Calculated properties

[r2SCAN+rVV10] BaLaAlS4 [P21/m]: formation energy from the elements = -2.1 eV/atom
[r2SCAN] intermetallic BaCaMg [I4mm]: interband ε2 at 3 eV = 5.1, interband ε2 at 5 eV = 2.7